Calculated properties

FeV2O4 (space group Fd-3m) by PBE -> calculated density 4.95 g/cm³, decomposition energy ΔEd (compound minus competing phases) 103 meV atom⁻¹, cohesive energy per atom 5.93 eV/atom, DOS at the Fermi level 1.00 per eV per atom [observed: density = 4.89 g/cm³ (spinel, X-ray density)]
KMgAs (space group P4/nmm, #129) by HSE06 -> calculated direct gap Eg^dir 1.98 eV
NaLa₃Se₅ (space group P6₃/mcm, #193) by HSE06 -> calculated VBM–CBM gap 1.34 eV
Sr(OH)₂·H₂O (space group Pmc2₁, #26) by r2SCAN+rVV10 -> cell volume per atom 9.1 Å³ per atom
PaNTe (space group P4/nmm, #129) by PBE -> magnetic moment 0.00 μB per atom
HfNbPt₂ (space group Amm2, #38) by r²SCAN -> ΔHf -0.85 eV/atom
PdCl2 (space group Immm) by PBE -> ΔHf -0.06 eV/atom [observed: PdCl2 (phase not stated): formation enthalpy = -45.4 kcal/mol (298 K)]
Ag7Hg2Cl11 (space group C2/m) by r²SCAN -> cell volume per atom 24.5 Å³ per atom
T-La2CuO4 (space group I4/mmm) by r2SCAN+rVV10 -> calculated density 7.22 g/cm³, decomposition energy ΔEd (compound minus competing phases) 17 meV atom⁻¹, cohesive energy per atom 6.34 eV/atom [observed: La2CuO4 (Cmce): density = 7.03 g/cm³ (single crystal, annealed in N2)]
BaCd₂Sn₂ (space group I4/mmm, #139) by r²SCAN -> cell volume per atom 29.7 Å³ per atom
Cs3Mn4Fe2Sb6 (space group C2/m) by r²SCAN -> magnetic moment 0.00 μB per atom
Na₃GaP₂ (space group I4̄2d, #122) by r²SCAN -> ΔHf -0.46 eV/atom
HfZr₂O₅Te (space group P3̄m1, #164) by r2SCAN+rVV10 -> calculated density 7.54 g/cm³, decomposition energy ΔEd (compound minus competing phases) 90 meV atom⁻¹, cohesive energy per atom 7.21 eV/atom
NaCrF4 (space group P-421m) by r²SCAN -> magnetic moment 0.00 μB per atom
BiCuOS (space group P4/nmm, #129) by PBE -> calculated density 8.09 g/cm³, decomposition energy ΔEd (compound minus competing phases) -23 meV atom⁻¹, cohesive energy per atom 3.73 eV/atom
Eu₂BN₂I (space group C2/m, #12) by r2SCAN+U, with Eu²⁺ and U = 5 eV -> r2SCAN+U energy of the lowest unoccupied 4f state 11.2 eV, position of the highest occupied 4f level (r2SCAN+U) 0.9 eV
HfGeBr₆ (space group P312, #149) by HSE06+D3 -> cell volume per atom 30.3 Å³ per atom
NaSi₂BO₆ (space group C2, #5) by r²SCAN -> high-frequency dielectric constant ε∞ (r2SCAN) 2.36
CoMnO₃ (space group R3̄, #148), start: r²SCAN by G₀W₀@r2SCAN -> QP gap Eg from r2SCAN-based G0W0 1.17 eV, spin-conserving Eg^dir (G0W0/r²SCAN) 1.20 eV, energy separation between spin-up and spin-down conduction band edges from one-shot GW on r2SCAN 0.33 eV, VBM spin splitting from G0W0 with an r2SCAN starting point 1.12 eV
Li5Nd4C (space group I4mm) by r2SCAN+rVV10 -> ΔHf 0.01 eV/atom
Y11Ni6Cd2 (space group Cm) by r²SCAN -> ΔHf -0.28 eV/atom
LiNiVO₄ (space group Imma, #74) by r2SCAN+U -> largest site-resolved magnetic moment 1.68 μB, μ_0M_s 0.00 T, FM stabilisation energy against the most favourable competing order -3 meV per magnetic atom
LiSc(CO₃)₂ (space group R3̄, #148) by HSE06 -> calculated VBM–CBM gap 6.01 eV
matlockite-type PbIF by HSE06+D3 -> calculated VBM–CBM gap 2.48 eV